Computed values

β-Si3N4(0001) termination carrying 6.0 NH2 + 6.0 NH per nm², surface N atom (bonded to H and 2 Si; donating an H bond to N; 1.5 Å below the surface's top heavy atom; one of 9 alike) | PBEsol ΔSCF on r2SCAN+rVV10 geometries (remark: its lab check passed, but had no case like this) | N 1s XPS binding energy on the vacuum scale with single-line experimental calibration 401.04 eV | N 1s core-level shift with respect to the substrate line 0.48 eV
amorphous SiO2 after drying, with 1.4 free OH/nm² and exposed, strained Si centers, N atom (bonded to H, N and C) of intact adsorbed benzotriazole, adsorbed at a surface density of 0.69 × 10¹⁴ per cm² | PBEsol ΔSCF on r2SCAN+rVV10 geometries (remark: its lab check passed, but had no case like this; one small patch, and a learned potential made the glass; the surface is metastable, as it has a lower form; less sure, as electrons probably drifted into a level that the hole pulls down) | N 1s core-electron binding energy (CEBE) from the adsorbate-free substrate's vacuum level on a scale anchored to one measured line 408.68 eV